Calculated properties

Co2 Pd3 (space group Cmmm, no. 65), 120° spin spiral / DFT (PBEsol) / mean distance to the nearest neighbour 2.472 Å
yttria (Y$_{2}$O$_{3}$) (space group Ia$\bar{3}$, no. 206), keeping the La$_{2}$O$_{3}$ lattice / r2SCAN meta-GGA / mean distance to the nearest neighbour 2.336 Å / mean distance from the Y site to its 6 nearest neighbours 2.429 Å